Calculated properties

Formula  System  Method  Shortest distance from the molecule's C to an inhibitor's F [Å]  Height of the precursor's Ru above the undisturbed layer's top heavy atom [Å]  Net Bader charge of the adsorbed molecule [e]
bare Ru(0001)  tricarbonyl(trimethylenemethane)ruthenium adsorbed on a full inhibitor layer of CF3COOH (bound by CF3COOH → C2O2F3* + ½ H2; 6.3 per nm²), 1.57 nm² cell  r²SCAN+rVV10  3.08  4.2  0.03